Simulation summary

Formula & Space group & System & Method & Enthalpy of formation [eV/atom] \\
\hline
Hf$_3$ZrSSe$_7$ & Cm & 2D sheet, number of layers: 1 & PET-MAD-S 1.6+D3(BJ) (machine-learned potential) & -1.51 \\
CaPbHfTiO6 & I-4 & - & PBE & -2.84 \\